DFT results

compound & space group & method & permittivity at 633 nm (ε1) & permittivity at 633 nm (ε2) \\
\hline
AlAu$_{6}$Pd & No. 38 & r²SCAN & -11 & 10 \\
Mo2MnB2 & Immm & r²SCAN & 1.5 & 26 \\